Simulation summary

We ran transition-state theory with Eckart tunneling on r2SCAN-D4//ωB97X-D3(BJ) on the gas-phase abstraction Rh(EtCp)(chd) + F → Rh(cyclo[C(CHCH3)CHCHCHCH])(chd) + HF (chd: 1,3-cyclohexadiene) (remark: not checked against measurements; in ωB97M-V at 300 °C it's limited by collisions, so only an upper bound; overstated, as the saddle lies below the reactants) and found that its log₁₀ of the rate coefficient in cm³ molecule⁻¹ s⁻¹ at 100 °C in the high-pressure limit is -9.3, its log₁₀ of the rate coefficient in cm³ molecule⁻¹ s⁻¹ at 200 °C in the high-pressure limit is -9.2, its log₁₀ of the rate coefficient in cm³ molecule⁻¹ s⁻¹ at 300 °C in the high-pressure limit is -9.2 and its log₁₀ of the rate coefficient in cm³ molecule⁻¹ s⁻¹ at 400 °C in the high-pressure limit is -9.2. When the gas-phase ligand exchange Ta((CH3)3CN)(N(CH3)2)3 + BCl3 → Ta((CH3)3CN)(N(CH3)2)2Cl + BCl2N(CH3)2 is calculated with transition-state theory with Eckart tunneling on ωB97M-V//ωB97X-D3(BJ) (remark: not checked against measurements; in ωB97M-V at 300 °C it's limited by collisions, so only an upper bound; overstated, as the saddle lies below the reactants), the log₁₀ of the rate coefficient in cm³ molecule⁻¹ s⁻¹ at 100 °C in the high-pressure limit is -9.6, the log₁₀ of the rate coefficient in cm³ molecule⁻¹ s⁻¹ at 200 °C in the high-pressure limit is -9.6, the log₁₀ of the rate coefficient in cm³ molecule⁻¹ s⁻¹ at 300 °C in the high-pressure limit is -9.5 and the log₁₀ of the rate coefficient in cm³ molecule⁻¹ s⁻¹ at 400 °C in the high-pressure limit is -9.5. When the vapor-phase abstraction reaction of Zn(C$_{2}$H$_{5}$)$_{2}$ with oxygen atoms producing Zn(CH$_{3}$CH)(C$_{2}$H$_{5}$) and OH is calculated with transition-state theory with Eckart tunneling on CCSD(T)//ωB97X-D3(BJ) (remark: this method's rates of abstraction were about tenfold off measurements; in ωB97M-V at 300 °C it's limited by collisions, so only an upper bound; overstated, as the saddle lies below the reactants; the pair may be trapped as a complex; its basis overbinds saddles with such heavy atoms, so the barrier is probably too low), the log₁₀ of the rate coefficient in cm³ molecule⁻¹ s⁻¹ at 100 °C in the high-pressure limit is -9.2, the log₁₀ of the rate coefficient in cm³ molecule⁻¹ s⁻¹ at 200 °C in the high-pressure limit is -9.2, the log₁₀ of the rate coefficient in cm³ molecule⁻¹ s⁻¹ at 300 °C in the high-pressure limit is -9.1 and the log₁₀ of the rate coefficient in cm³ molecule⁻¹ s⁻¹ at 400 °C in the high-pressure limit is -9.1. When the gas-phase protolysis Si(CH3)2(N(CH3)2)(OH) + H2O → Si(CH3)(N(CH3)2)(OH)2 + CH4 is calculated with transition-state theory with Eckart tunneling on ωB97M-V//ωB97X-D3(BJ) (remark: this method missed its lab check on rates), the log₁₀ of the rate coefficient in cm³ molecule⁻¹ s⁻¹ at 100 °C in the high-pressure limit is -39.0, the log₁₀ of the rate coefficient in cm³ molecule⁻¹ s⁻¹ at 200 °C in the high-pressure limit is -34.0, the log₁₀ of the rate coefficient in cm³ molecule⁻¹ s⁻¹ at 300 °C in the high-pressure limit is -30.7 and the log₁₀ of the rate coefficient in cm³ molecule⁻¹ s⁻¹ at 400 °C in the high-pressure limit is -28.3. When the gas-phase protolysis Ta(CH3)2Cl2F + HF → Ta(CH3)Cl2F2 + CH4 is calculated with transition-state theory with Eckart tunneling on PBE0-D3(BJ)//ωB97X-D3(BJ) (remark: the same calculation in ωB97M-V missed its lab check on rates), the log₁₀ of the rate coefficient in cm³ molecule⁻¹ s⁻¹ at 100 °C in the high-pressure limit is -15.4, the log₁₀ of the rate coefficient in cm³ molecule⁻¹ s⁻¹ at 200 °C in the high-pressure limit is -15.0, the log₁₀ of the rate coefficient in cm³ molecule⁻¹ s⁻¹ at 300 °C in the high-pressure limit is -14.7 and the log₁₀ of the rate coefficient in cm³ molecule⁻¹ s⁻¹ at 400 °C in the high-pressure limit is -14.4. When the vapor-phase conversion of RuOF$_{4}$ and TiCl$_{4}$ into RuOClF$_{3}$ and TiCl$_{3}$F by exchange of ligands is calculated with transition-state theory with Eckart tunneling on PW6B95-D3(BJ)//ωB97X-D3(BJ) (remark: not checked against measurements), the log₁₀ of the rate coefficient in cm³ molecule⁻¹ s⁻¹ at 100 °C in the high-pressure limit is -15.9, the log₁₀ of the rate coefficient in cm³ molecule⁻¹ s⁻¹ at 200 °C in the high-pressure limit is -15.6, the log₁₀ of the rate coefficient in cm³ molecule⁻¹ s⁻¹ at 300 °C in the high-pressure limit is -15.4 and the log₁₀ of the rate coefficient in cm³ molecule⁻¹ s⁻¹ at 400 °C in the high-pressure limit is -15.2. When the oxidative addition reaction IrCl3 + CH3CH2I → Ir(C2H5)Cl3I in the gas phase is calculated with transition-state theory with Eckart tunneling on PW6B95-D3(BJ)//ωB97X-D3(BJ) (remark: the same calculation in ωB97M-V missed its lab check on rates; part of the path wasn't followed, so the barrier may be higher; needs a change of spin, so may be far slower; another path, which needs no crossing of spins, may set the rate; overstated, as the saddle lies below the reactants; may be far slower at low pressure; strong spin-orbit coupling is left out; backside and radical paths weren't searched), the log10 of the singlet-channel high-pressure limiting rate coefficient in cm³ molecule⁻¹ s⁻¹ at 100 °C is -13.1, the log10 of the singlet-channel high-pressure limiting rate coefficient in cm³ molecule⁻¹ s⁻¹ at 200 °C is -13.7, the log10 of the singlet-channel high-pressure limiting rate coefficient in cm³ molecule⁻¹ s⁻¹ at 300 °C is -14.1 and the log10 of the singlet-channel high-pressure limiting rate coefficient in cm³ molecule⁻¹ s⁻¹ at 400 °C is -14.3. We ran transition-state theory with Eckart tunneling on PW6B95-D3(BJ)//ωB97X-D3(BJ) on the gas-phase ligand exchange Ti(CH3)Cl3 + AlCl3 → TiCl4 + Al(CH3)Cl2 (remark: not checked against measurements; overstated, as the saddle lies below the reactants) and found that its log₁₀ of the rate coefficient in cm³ molecule⁻¹ s⁻¹ at 100 °C in the high-pressure limit is -14.2, its log₁₀ of the rate coefficient in cm³ molecule⁻¹ s⁻¹ at 200 °C in the high-pressure limit is -14.3, its log₁₀ of the rate coefficient in cm³ molecule⁻¹ s⁻¹ at 300 °C in the high-pressure limit is -14.4 and its log₁₀ of the rate coefficient in cm³ molecule⁻¹ s⁻¹ at 400 °C in the high-pressure limit is -14.5. When the gas-phase protolysis Sc(acac)3 + HI → Sc(acac)2I + Hacac (Hacac: acetylacetone (enol), acac: acetylacetonate) is calculated with transition-state theory with Eckart tunneling on PBE0-D3(BJ)//ωB97X-D3(BJ) (remark: the same calculation in ωB97M-V missed its lab check on rates; overstated, as the saddle lies below the reactants), the log₁₀ of the rate coefficient in cm³ molecule⁻¹ s⁻¹ at 100 °C in the high-pressure limit is -14.3, the log₁₀ of the rate coefficient in cm³ molecule⁻¹ s⁻¹ at 200 °C in the high-pressure limit is -14.4, the log₁₀ of the rate coefficient in cm³ molecule⁻¹ s⁻¹ at 300 °C in the high-pressure limit is -14.5 and the log₁₀ of the rate coefficient in cm³ molecule⁻¹ s⁻¹ at 400 °C in the high-pressure limit is -14.5. When the gas-phase abstraction Pt(MeCp)(CH3)3 + CF3 → Pt(cyclo[C(CH2)CHCHCHCH])(CH3)3 + CHF3 is calculated with transition-state theory with Eckart tunneling on PW6B95-D3(BJ)//ωB97X-D3(BJ) (remark: not checked against measurements), the log₁₀ of the rate coefficient in cm³ molecule⁻¹ s⁻¹ at 100 °C in the high-pressure limit is -16.9, the log₁₀ of the rate coefficient in cm³ molecule⁻¹ s⁻¹ at 200 °C in the high-pressure limit is -16.5, the log₁₀ of the rate coefficient in cm³ molecule⁻¹ s⁻¹ at 300 °C in the high-pressure limit is -16.1 and the log₁₀ of the rate coefficient in cm³ molecule⁻¹ s⁻¹ at 400 °C in the high-pressure limit is -15.8. When the vapor-phase conversion of YCl$_{3}$ and SiH$_{2}$I$_{2}$ into YCl$_{2}$I and SiH$_{2}$ClI by exchange of ligands is calculated with transition-state theory with Eckart tunneling on PW6B95-D3(BJ)//ωB97X-D3(BJ) (remark: not checked against measurements), the log₁₀ of the rate coefficient in cm³ molecule⁻¹ s⁻¹ at 100 °C in the high-pressure limit is -15.6, the log₁₀ of the rate coefficient in cm³ molecule⁻¹ s⁻¹ at 200 °C in the high-pressure limit is -15.5, the log₁₀ of the rate coefficient in cm³ molecule⁻¹ s⁻¹ at 300 °C in the high-pressure limit is -15.4 and the log₁₀ of the rate coefficient in cm³ molecule⁻¹ s⁻¹ at 400 °C in the high-pressure limit is -15.3. We ran transition-state theory with Eckart tunneling on PW6B95-D3(BJ)//ωB97X-D3(BJ) on the vapor-phase conversion of SiBr$_{4}$ and BCl$_{3}$ into SiBr$_{3}$Cl and BBrCl$_{2}$ by exchange of ligands (remark: not checked against measurements) and found that its log₁₀ of the rate coefficient in cm³ molecule⁻¹ s⁻¹ at 100 °C in the high-pressure limit is -33.9, its log₁₀ of the rate coefficient in cm³ molecule⁻¹ s⁻¹ at 200 °C in the high-pressure limit is -29.8, its log₁₀ of the rate coefficient in cm³ molecule⁻¹ s⁻¹ at 300 °C in the high-pressure limit is -27.1 and its log₁₀ of the rate coefficient in cm³ molecule⁻¹ s⁻¹ at 400 °C in the high-pressure limit is -25.2. When the gas-phase ligand exchange Cu(P(CH3)3)(acac) + Zn(C2H5)2 → Cu(P(CH3)3)(C2H5) + Zn(C2H5)(acac) (acac: acetylacetonate) is calculated with transition-state theory with Eckart tunneling on PBE0-D3(BJ)//ωB97X-D3(BJ) (remark: not checked against measurements; a lower saddle may exist; overstated, as the saddle lies below the reactants; another path may be far faster), the log₁₀ of the rate coefficient in cm³ molecule⁻¹ s⁻¹ at 100 °C in the high-pressure limit is -14.3, the log₁₀ of the rate coefficient in cm³ molecule⁻¹ s⁻¹ at 200 °C in the high-pressure limit is -14.9, the log₁₀ of the rate coefficient in cm³ molecule⁻¹ s⁻¹ at 300 °C in the high-pressure limit is -15.3 and the log₁₀ of the rate coefficient in cm³ molecule⁻¹ s⁻¹ at 400 °C in the high-pressure limit is -15.5. When the gas-phase reaction of SnCl$_{4}$ with HN(CH$_{3}$)$_{2}$ to form Sn(N(CH$_{3}$)$_{2}$)Cl$_{3}$ by proton transfer and HCl elimination is calculated with transition-state theory with Eckart tunneling on ωB97M-V//ωB97X-D3(BJ) (remark: this method missed its lab check on rates), the log₁₀ of the rate coefficient in cm³ molecule⁻¹ s⁻¹ at 100 °C in the high-pressure limit is -19.8, the log₁₀ of the rate coefficient in cm³ molecule⁻¹ s⁻¹ at 200 °C in the high-pressure limit is -18.6, the log₁₀ of the rate coefficient in cm³ molecule⁻¹ s⁻¹ at 300 °C in the high-pressure limit is -17.9 and the log₁₀ of the rate coefficient in cm³ molecule⁻¹ s⁻¹ at 400 °C in the high-pressure limit is -17.4. When the vapor-phase conversion of SiF$_{4}$ and SiCl(CH$_{3}$)$_{3}$ into SiClF$_{3}$ and SiF(CH$_{3}$)$_{3}$ by exchange of ligands is calculated with transition-state theory with Eckart tunneling on PBE0-D3(BJ)//ωB97X-D3(BJ) (remark: not checked against measurements), the log₁₀ of the rate coefficient in cm³ molecule⁻¹ s⁻¹ at 100 °C in the high-pressure limit is -36.1, the log₁₀ of the rate coefficient in cm³ molecule⁻¹ s⁻¹ at 200 °C in the high-pressure limit is -31.5, the log₁₀ of the rate coefficient in cm³ molecule⁻¹ s⁻¹ at 300 °C in the high-pressure limit is -28.5 and the log₁₀ of the rate coefficient in cm³ molecule⁻¹ s⁻¹ at 400 °C in the high-pressure limit is -26.4. We ran transition-state theory with Eckart tunneling on PBE0-D3(BJ)//ωB97X-D3(BJ) on the gas-phase ligand exchange VOCl3 + SiH(CH3)3 → VH(O)Cl2 + SiCl(CH3)3 (remark: not checked against measurements) and found that its log₁₀ of the rate coefficient in cm³ molecule⁻¹ s⁻¹ at 100 °C in the high-pressure limit is -24.2, its log₁₀ of the rate coefficient in cm³ molecule⁻¹ s⁻¹ at 200 °C in the high-pressure limit is -22.2, its log₁₀ of the rate coefficient in cm³ molecule⁻¹ s⁻¹ at 300 °C in the high-pressure limit is -20.9 and its log₁₀ of the rate coefficient in cm³ molecule⁻¹ s⁻¹ at 400 °C in the high-pressure limit is -20.0. When the vapor-phase conversion of NbHF$_{4}$ and SiH$_{4}$ into NbH$_{2}$F$_{3}$ and SiH$_{3}$F by exchange of ligands is calculated with transition-state theory with Eckart tunneling on ωB97M-V//ωB97X-D3(BJ) (remark: not checked against measurements), the log₁₀ of the rate coefficient in cm³ molecule⁻¹ s⁻¹ at 100 °C in the high-pressure limit is -24.0, the log₁₀ of the rate coefficient in cm³ molecule⁻¹ s⁻¹ at 200 °C in the high-pressure limit is -21.7, the log₁₀ of the rate coefficient in cm³ molecule⁻¹ s⁻¹ at 300 °C in the high-pressure limit is -20.2 and the log₁₀ of the rate coefficient in cm³ molecule⁻¹ s⁻¹ at 400 °C in the high-pressure limit is -19.1. We ran transition-state theory with Eckart tunneling on PBE0-D3(BJ)//ωB97X-D3(BJ) on the gas-phase ligand-exchange reaction Co(acac)2 + BCl$_{3}$ → Co(acac)Cl + BCl$_{2}$OC(CH$_{3}$)(CHC(CH$_{3}$)(O)) (acac: acetylacetonate) (remark: not checked against measurements; overstated, as the saddle lies below the reactants) and found that its log₁₀ of the rate coefficient in cm³ molecule⁻¹ s⁻¹ at 100 °C in the high-pressure limit is -11.8, its log₁₀ of the rate coefficient in cm³ molecule⁻¹ s⁻¹ at 200 °C in the high-pressure limit is -12.4, its log₁₀ of the rate coefficient in cm³ molecule⁻¹ s⁻¹ at 300 °C in the high-pressure limit is -12.8 and its log₁₀ of the rate coefficient in cm³ molecule⁻¹ s⁻¹ at 400 °C in the high-pressure limit is -13.1. When the gas-phase protolysis SiH2FI + HF → SiH2F2 + HI is calculated with transition-state theory with Eckart tunneling on ωB97M-V//ωB97X-D3(BJ) (remark: this method missed its lab check on rates), the log₁₀ of the rate coefficient in cm³ molecule⁻¹ s⁻¹ at 100 °C in the high-pressure limit is -24.7, the log₁₀ of the rate coefficient in cm³ molecule⁻¹ s⁻¹ at 200 °C in the high-pressure limit is -22.2, the log₁₀ of the rate coefficient in cm³ molecule⁻¹ s⁻¹ at 300 °C in the high-pressure limit is -20.6 and the log₁₀ of the rate coefficient in cm³ molecule⁻¹ s⁻¹ at 400 °C in the high-pressure limit is -19.4. When the vapor-phase conversion of SiH(CH$_{2}$CH$_{3}$)$_{2}$(CH$_{3}$) and Zn(C$_{2}$H$_{5}$)$_{2}$ into SiH(CH$_{2}$CH$_{3}$)$_{3}$ and Zn(C$_{2}$H$_{5}$)(CH$_{3}$) by exchange of ligands is calculated with transition-state theory with Eckart tunneling on ωB97M-V//ωB97X-D3(BJ) (remark: not checked against measurements), the log₁₀ of the rate coefficient in cm³ molecule⁻¹ s⁻¹ at 100 °C in the high-pressure limit is -42.6, the log₁₀ of the rate coefficient in cm³ molecule⁻¹ s⁻¹ at 200 °C in the high-pressure limit is -37.1, the log₁₀ of the rate coefficient in cm³ molecule⁻¹ s⁻¹ at 300 °C in the high-pressure limit is -33.6 and the log₁₀ of the rate coefficient in cm³ molecule⁻¹ s⁻¹ at 400 °C in the high-pressure limit is -31.1. When the gas-phase reaction MoO2(acac)2 + cyclo[NHSiH2NHSiH2] → MoO2(NHSiH2NHSiH2OC(CH3)(CHC(O)(CH3)))(acac) (second reactant: a molecular model of a silazane ring of two Si; surface modeled: silicon nitride; acac: acetylacetonate) is calculated with transition-state theory with Eckart tunneling on r2SCAN-D4//ωB97X-D3(BJ) (ωB97X-V for some structures) (remark: not checked against measurements; another of the model's groups binds in the highest saddle, which may lie too low; a structure keeps a stray imaginary mode; part of the path wasn't followed, so the barrier may be higher), the log₁₀ of the rate coefficient in cm³ molecule⁻¹ s⁻¹ at 100 °C in the high-pressure limit is -20.0, the log₁₀ of the rate coefficient in cm³ molecule⁻¹ s⁻¹ at 200 °C in the high-pressure limit is -19.2, the log₁₀ of the rate coefficient in cm³ molecule⁻¹ s⁻¹ at 300 °C in the high-pressure limit is -18.7 and the log₁₀ of the rate coefficient in cm³ molecule⁻¹ s⁻¹ at 400 °C in the high-pressure limit is -18.4. When the gas-phase protolysis NbH3Cp2 + HI → NbH2Cp2I + H2 is calculated with transition-state theory with Eckart tunneling on PW6B95-D3(BJ)//ωB97X-D3(BJ) (remark: the same calculation in ωB97M-V missed its lab check on rates), the log₁₀ of the rate coefficient in cm³ molecule⁻¹ s⁻¹ at 100 °C in the high-pressure limit is -16.8, the log₁₀ of the rate coefficient in cm³ molecule⁻¹ s⁻¹ at 200 °C in the high-pressure limit is -15.9, the log₁₀ of the rate coefficient in cm³ molecule⁻¹ s⁻¹ at 300 °C in the high-pressure limit is -15.2 and the log₁₀ of the rate coefficient in cm³ molecule⁻¹ s⁻¹ at 400 °C in the high-pressure limit is -14.7. When the protonolysis reaction AlH(CH$_{3}$)(OH)(g) + H$_{2}$O(g) → AlH(OH)$_{2}$(g) + CH$_{4}$(g) is calculated with transition-state theory with Eckart tunneling on r2SCAN-D4//ωB97X-D3(BJ) (remark: the same calculation in ωB97M-V missed its lab check on rates; overstated, as the saddle lies below the reactants), the log₁₀ of the rate coefficient in cm³ molecule⁻¹ s⁻¹ at 100 °C in the high-pressure limit is -10.4, the log₁₀ of the rate coefficient in cm³ molecule⁻¹ s⁻¹ at 200 °C in the high-pressure limit is -11.0, the log₁₀ of the rate coefficient in cm³ molecule⁻¹ s⁻¹ at 300 °C in the high-pressure limit is -11.3 and the log₁₀ of the rate coefficient in cm³ molecule⁻¹ s⁻¹ at 400 °C in the high-pressure limit is -11.5. When the protonolysis reaction SiH$_{2}$I$_{2}$(g) + PH$_{3}$(g) → PH$_{2}$SiHI$_{2}$(g) + H$_{2}$(g) is calculated with transition-state theory with Eckart tunneling on PW6B95-D3(BJ)//ωB97X-D3(BJ) (remark: the same calculation in ωB97M-V missed its lab check on rates), the log₁₀ of the rate coefficient in cm³ molecule⁻¹ s⁻¹ at 100 °C in the high-pressure limit is -42.4, the log₁₀ of the rate coefficient in cm³ molecule⁻¹ s⁻¹ at 200 °C in the high-pressure limit is -36.6, the log₁₀ of the rate coefficient in cm³ molecule⁻¹ s⁻¹ at 300 °C in the high-pressure limit is -32.6 and the log₁₀ of the rate coefficient in cm³ molecule⁻¹ s⁻¹ at 400 °C in the high-pressure limit is -29.7. When the vapor-phase oxidative addition (OA) step RhCl(CO)$_{2}$ + PH$_{3}$ → RhH(PH$_{2}$)Cl(CO)$_{2}$ is calculated with transition-state theory with Eckart tunneling on ωB97M-V//ωB97X-D3(BJ) (remark: this method missed its lab check on rates; overstated, as the saddle lies below the reactants; may be far slower at low pressure; the pair may be trapped as a complex), the log₁₀ of the rate coefficient in cm³ molecule⁻¹ s⁻¹ at 100 °C in the high-pressure limit is -9.5, the log₁₀ of the rate coefficient in cm³ molecule⁻¹ s⁻¹ at 200 °C in the high-pressure limit is -10.0, the log₁₀ of the rate coefficient in cm³ molecule⁻¹ s⁻¹ at 300 °C in the high-pressure limit is -10.5 and the log₁₀ of the rate coefficient in cm³ molecule⁻¹ s⁻¹ at 400 °C in the high-pressure limit is -10.9. When the gas-phase oxidative addition Pt(CH3)2(CO)2 + Si2H6 → Pt(SiH3)2(CH3)2(CO)2 is calculated with transition-state theory with Eckart tunneling on PW6B95-D3(BJ)//ωB97X-D3(BJ) (remark: the same calculation in ωB97M-V missed its lab check on rates; may be far slower at low pressure), the log₁₀ of the rate coefficient in cm³ molecule⁻¹ s⁻¹ at 100 °C in the high-pressure limit is -27.3, the log₁₀ of the rate coefficient in cm³ molecule⁻¹ s⁻¹ at 200 °C in the high-pressure limit is -24.7, the log₁₀ of the rate coefficient in cm³ molecule⁻¹ s⁻¹ at 300 °C in the high-pressure limit is -23.0 and the log₁₀ of the rate coefficient in cm³ molecule⁻¹ s⁻¹ at 400 °C in the high-pressure limit is -21.8. We ran transition-state theory with Eckart tunneling on PBE0-D3(BJ)//ωB97X-D3(BJ) on the gas-phase reaction of WCl$_{6}$ with CH$_{3}$C(O)OH to form W(CH$_{3}$C(O)O)Cl$_{5}$ by proton transfer and HCl elimination (remark: the same calculation in ωB97M-V missed its lab check on rates; part of the path wasn't followed, so the barrier may be higher) and found that its log₁₀ of the rate coefficient in cm³ molecule⁻¹ s⁻¹ at 100 °C in the high-pressure limit is -26.4, its log₁₀ of the rate coefficient in cm³ molecule⁻¹ s⁻¹ at 200 °C in the high-pressure limit is -23.9, its log₁₀ of the rate coefficient in cm³ molecule⁻¹ s⁻¹ at 300 °C in the high-pressure limit is -22.2 and its log₁₀ of the rate coefficient in cm³ molecule⁻¹ s⁻¹ at 400 °C in the high-pressure limit is -21.0. When the protonolysis reaction WCl$_{4}$I(g) + HI(g) → WCl$_{3}$I$_{2}$(g) + HCl(g) is calculated with transition-state theory with Eckart tunneling on r2SCAN-D4//ωB97X-D3(BJ) (remark: the same calculation in ωB97M-V missed its lab check on rates; strong spin-orbit coupling is left out), the log₁₀ of the rate coefficient in cm³ molecule⁻¹ s⁻¹ at 100 °C in the high-pressure limit is -15.1, the log₁₀ of the rate coefficient in cm³ molecule⁻¹ s⁻¹ at 200 °C in the high-pressure limit is -14.8, the log₁₀ of the rate coefficient in cm³ molecule⁻¹ s⁻¹ at 300 °C in the high-pressure limit is -14.6 and the log₁₀ of the rate coefficient in cm³ molecule⁻¹ s⁻¹ at 400 °C in the high-pressure limit is -14.4. When the gas-phase abstraction Nb(N(CH3)2)5 + CH3 → Nb(CH3NCH2)(N(CH3)2)4 + CH4 is calculated with transition-state theory with Eckart tunneling on PW6B95-D3(BJ)//ωB97X-D3(BJ) (remark: not checked against measurements), the log₁₀ of the rate coefficient in cm³ molecule⁻¹ s⁻¹ at 100 °C in the high-pressure limit is -15.3, the log₁₀ of the rate coefficient in cm³ molecule⁻¹ s⁻¹ at 200 °C in the high-pressure limit is -14.9, the log₁₀ of the rate coefficient in cm³ molecule⁻¹ s⁻¹ at 300 °C in the high-pressure limit is -14.5 and the log₁₀ of the rate coefficient in cm³ molecule⁻¹ s⁻¹ at 400 °C in the high-pressure limit is -14.3. When the exchange reaction RuCl4(g) + AlI3(g) → RuCl3I(g) + AlClI2(g) is calculated with transition-state theory with Eckart tunneling on ωB97M-V//ωB97X-D3(BJ) (remark: not checked against measurements; in ωB97M-V at 300 °C it's limited by collisions, so only an upper bound; a ground state's spin is unsure; overstated, as the saddle lies below the reactants), the log₁₀ of the rate coefficient in cm³ molecule⁻¹ s⁻¹ at 100 °C in the high-pressure limit is -9.7, the log₁₀ of the rate coefficient in cm³ molecule⁻¹ s⁻¹ at 200 °C in the high-pressure limit is -9.7, the log₁₀ of the rate coefficient in cm³ molecule⁻¹ s⁻¹ at 300 °C in the high-pressure limit is -9.7 and the log₁₀ of the rate coefficient in cm³ molecule⁻¹ s⁻¹ at 400 °C in the high-pressure limit is -9.7. When the gas-phase silylation Ru(Me-amd)2(CO)2 + SiH2Cl2 → Ru(Me-amd)(SiHCl2)(CO)2 + HMe-amd (HMe-amd: N,N'-dimethylacetamidine, Me-amd: N,N'-dimethylacetamidinate) is calculated with transition-state theory with Eckart tunneling on PBE0-D3(BJ)//ωB97X-D3(BJ) (remark: not checked against measurements; part of the path wasn't followed, so the barrier may be higher), the log₁₀ of the rate coefficient in cm³ molecule⁻¹ s⁻¹ at 100 °C in the high-pressure limit is -22.6, the log₁₀ of the rate coefficient in cm³ molecule⁻¹ s⁻¹ at 200 °C in the high-pressure limit is -21.3, the log₁₀ of the rate coefficient in cm³ molecule⁻¹ s⁻¹ at 300 °C in the high-pressure limit is -20.4 and the log₁₀ of the rate coefficient in cm³ molecule⁻¹ s⁻¹ at 400 °C in the high-pressure limit is -19.8. When the gas-phase ligand exchange VOCl3 + SiH2Cl2 → VH(O)Cl2 + SiHCl3 is calculated with transition-state theory with Eckart tunneling on CCSD(T)//ωB97X-D3(BJ) (remark: not checked against measurements; its basis overbinds saddles with such heavy atoms, so the barrier is probably too low), the log₁₀ of the rate coefficient in cm³ molecule⁻¹ s⁻¹ at 100 °C in the high-pressure limit is -29.3, the log₁₀ of the rate coefficient in cm³ molecule⁻¹ s⁻¹ at 200 °C in the high-pressure limit is -26.3, the log₁₀ of the rate coefficient in cm³ molecule⁻¹ s⁻¹ at 300 °C in the high-pressure limit is -24.4 and the log₁₀ of the rate coefficient in cm³ molecule⁻¹ s⁻¹ at 400 °C in the high-pressure limit is -23.0.